First-principles data

| Crystal | Space group | Case | Functional | Remark | Result |
|---|---|---|---|---|---|
| K₅AuI₄ | No. 139 | - | LDA | - | conduction-band effective mass 0.55 mₑ |
| K₃BiSe₄ | No. 65 | - | GAM | doubtful: it relaxed to a cell whose proportions differ from the given one's by over 8% | cell volume per atom 35 Å³ per atom |
| ScCuSe₂ | No. 113 | - | PBEsol | - | hole conductivity effective mass (directional harmonic mean) 0.328 mₑ; isotropic shear modulus μ (Hill approximation) 37.26 GPa; Young's modulus E in the Hill approximation 95.44 GPa; elastic constant C11 113.3 GPa; elastic constant C12 49.96 GPa |
| MgScPtAu | F-43m | on the lattice of MgScPtCu | optPBE-vdW | - | lowest Γ-point phonon frequency excluding acoustic modes (imaginary reported as negative) 84.23 1/cm |